## MoNi2Si2 (Cmc2_1, no. 36)
r²SCAN results
net moment: 0.00 μB per atom

## Co3Rh4Zr (I4/mmm, no. 139)
r²SCAN results
net moment: 0.99 μB per atom

## CrCu4Se5 (R-3m, no. 166)
r2SCAN+rVV10 results
remark: the magnetic order is undecided
net moment: 0.29 μB per atom

## BF3 (P63/m)
r2SCAN+rVV10 results
net moment: 0.00 μB per atom

## bismuth (R-3, no. 148)
r2SCAN+rVV10 results
net moment: 0.00 μB per atom

## LaMoGa (Pnma)
r²SCAN results
net moment: 0.00 μB per atom

## TlSbTe2 (R-3m)
r2SCAN+rVV10 results
net moment: 0.00 μB per atom

## Mn5Ir3 (P-4m2)
r²SCAN results
net moment: 0.42 μB per atom

## Zr2AlSb2 (Imm2)
r2SCAN+rVV10 results
net moment: 0.00 μB per atom

## MoO6Zn3 (P1, no. 1)
r²SCAN results
net moment: 0.00 μB per atom

## BaLaO2 (C2/m)
r²SCAN results
net moment: 0.03 μB per atom

## Cr2Si2Y (I4/mmm, no. 139)
r²SCAN results
net moment: 0.00 μB per atom